Calculated properties

[PBEsol] Y4Zn3Sn [R-3m], (10-10) surface, 4.4 Å film: surface formation energy = 1.22 J m⁻²
[ωB97X] ordered Mg0.125Cd0.5Zn0.375S [P3m1]: calculated largest eigenvalue gap in the neighborhood of the Fermi level = 7.191 eV, calculated ε(lowest unoccupied) − ε(highest occupied) = 7.191 eV
[PBEsol] RuRh8, (100) film, about 8 Å thick ({110} on the underlying cubic axes), with Ni for the outermost Rh (remark: doubtful): near-Fermi-level density of states (DOS, window half-width ≈ 0.2 eV) = 1.600 states/eV per atom
[LDA] TiV3C2Ge2 [P3m1], As_Ge defect (6-fold site), substitution level 1/8: near-Fermi-level density of states (DOS, window half-width ≈ 0.4 eV) = 0.590 states/eV per atom